- adsorbate-free Mo(110), band of the twist of CH2 bonded to two Mo and O (one mode per cell) at the reacting site after the step OMe* → H2C=O* + H* (earlier: OMe is adsorbed alone), 1.1 nm² cell: rev-vdW-DF2 (remark: not checked against measurements; the product may have lower forms) infrared band strength per cell for out-of-plane polarisation 0.1 km/mol
- α-cristobalite SiO<sub>2</sub>(101) with a single-silanol density of 4.9 nm⁻², band of the bend of CH bonded to two C and Hf (the 7th highest in wavenumber of 7 such; 2 modes per cell) at the reacting site after the step O-H* + Hf(MeCp)2Me(OMe) → O-Hf(MeCp)Me(OMe)* + MeCpH, 1.6 nm² cell: rev-vdW-DF2 (remark: not checked against measurements; the product may have lower forms) infrared band strength per cell for out-of-plane polarisation 31 km/mol
- a-InGaZnO<sub>4</sub> with 6.9 surface OH sites per nm², band of the O-H stretch of weakly hydrogen-bonded OH bonded to In and Zn (one mode per cell) at the reacting site after the step O-H* + O-SiH2(NEt2)* → (O)2SiH2* + HNEt2 (earlier: SiH2(NEt2)2 binds at O-H and loses NEt2 as HNEt2), 1.2 nm² cell: rev-vdW-DF2 (remark: not checked against measurements; one small patch, and a learned potential made the glass; the product may have lower forms) infrared band strength per cell for out-of-plane polarisation 6.7 km/mol
- H-terminated Si(100)-(2×1) (one H per dimer atom), band of the C-C stretch of CH3 bonded to C (the lower in wavenumber of 2 such; 2 modes per cell) at the reacting site after the step Si-H* + Ir(acac)3 → Si-Ir(acac)2* + Hacac, 1.2 nm² cell: r2SCAN+rVV10 (remark: not checked against measurements; the product may have lower forms) infrared band strength per cell for out-of-plane polarisation 0.5 km/mol
- adsorbate-free Ir(111), band of the antisymmetric deformation of CH3 bonded to Ir (mixed with the umbrella of CH3 bonded to N; antisymmetric deformation of CH3 bonded to Si; 2 modes per cell) at the reacting site after the step SiMe3* → SiMe2* + Me* (earlier: SiMe3(NMe2) dissociates at its bond to NMe2), 1.0 nm² cell: r2SCAN+rVV10 (remark: not checked against measurements; the product may have lower forms) infrared band strength per cell for out-of-plane polarisation 1.3 km/mol
- a-HfO<sub>2</sub> with 6.7 surface OH sites per nm², band of the bend of OH bonded to two Hf (the highest in wavenumber of 4 such; one mode per cell) at the reacting site before the step O-H* + HfCl4 → O-HfCl3* + HCl, 1.2 nm² cell: rev-vdW-DF2 (remark: not checked against measurements; one small patch, and a learned potential made the glass) infrared band strength per cell for out-of-plane polarisation 9.6 km/mol
- β-Si<sub>3</sub>N<sub>4</sub>(0001) surface terminated with 6.0 NH<sub>2</sub> and 6.0 NH per nm², band of the symmetric N-H stretch of weakly hydrogen-bonded NH2 bonded to Hf and Si (2 modes per cell) at the reacting site after the step N-HfCl3* + N2H4 → N-HfCl2(NHNH2)* + HCl (earlier: HfCl4 binds at N-H and loses Cl as HCl), 1.5 nm² cell: PBEsol (remark: not checked against measurements; the product may have lower forms) infrared band strength per cell for out-of-plane polarisation 23 km/mol
- 2×1-reconstructed (100) face of germanium with each row consisting of identically oriented SH–Ge–Ge–H dimers, band of the umbrella of CH3 bonded to Si (3 modes per cell) at the reacting site after the step S-H* + SiMe3(NMe2) → S-SiMe3* + HNMe2, 1.3 nm² cell: r2SCAN+rVV10 (remark: not checked against measurements; the product may have lower forms) infrared band strength per cell for out-of-plane polarisation 16 km/mol
- adsorbate-free wurtzite ZnO(10-10), band of the Zn-O stretch of O bonded to Mo and Zn (mixed with the Zn-O stretch of O bonded to Mo and three Zn; one mode per cell) at the reacting site after the step MoO2Cl2 → MoO2Cl* + Cl*, 1.3 nm² cell: PBEsol (remark: not checked against measurements; the product may have lower forms; rough, from few k-points) I<sub>IR</sub> per cell (in-plane, x + y) 52 km/mol
- fluorinated α-Al2O3(0001), with 15.3 bridging F per nm², band of the Al-F stretch of F bonded to two Al (mixed with the symmetric Al-F stretch of F bonded to two Al; motion of the slab's own bonds; 20 modes per cell), 1.4 nm² cell: PBEsol (remark: not checked against measurements) infrared band strength per cell for out-of-plane polarisation 0.0 km/mol